First-principles data

Formula  Case  Functional  Remark  Result
(110) surface of molybdenum, initially bare, with 1.2 hydrogen atoms added per square nanometer  recoil ejection of H from the surface, hydrogen at the very top of the slab, attached through 3 H–Mo bonds, recoiling perpendicularly outward, 0 K, 0.84 nm² cell  RPBE on r2SCAN geometries  the same calculation in r2SCAN missed its lab check on differences between elements' cohesive energies  frozen-atom removal energy (to take neutral H far away with every atom frozen) 2.89 eV
(Mg, Ti)-codoped Al<sub>0.75</sub>Sc<sub>0.25</sub>N in the rocksalt structure (8.33% and 8.33% of cation sites, respectively)  fully relaxed, single Al<sub>28</sub>Sc<sub>12</sub>Ti<sub>4</sub>Mg<sub>4</sub>N<sub>48</sub> SQS  LDA  not checked against measurements  lattice constant a 4.171 Å
H<sub>2</sub>* + Cl* → HCl* + H* on Rh(211) predosed to 5.6 Cl per nm²  periodic surface cell of 1.07 square nanometres  RPBE//rev-vdW-DF2  -  activation barrier from the separately adsorbed reactants 0.79 eV; reverse activation barrier from the separately adsorbed products 0.90 eV
aqueous Si-O scission with the HF/H<sub>3</sub>O⁺ pair as the etchant (Si(OH)<sub>3</sub>-OSi(OSiH<sub>3</sub>)<sub>3</sub> cluster for SiO<sub>2</sub>)  3 additional explicit water molecules, 1 M preassociated etchant, associative pathway  ωB97M-V/SMD//B3LYP-D4  this method missed its lab check  electronic energy of the reactant complex relative to the separated reactants -42.7 kJ/mol; electronic energy of the first transition state relative to the separated reactants (Si-F forms and H transfer) -24.3 kJ/mol; electronic energy of the first intermediate relative to the separated reactants (adduct) -58.1 kJ/mol; electronic energy of the second transition state relative to the separated reactants (H transfer) -49.4 kJ/mol; electronic energy of the second intermediate relative to the separated reactants (adduct) -52.5 kJ/mol; electronic energy of the third transition state relative to the separated reactants (Si-O breaks) -45.2 kJ/mol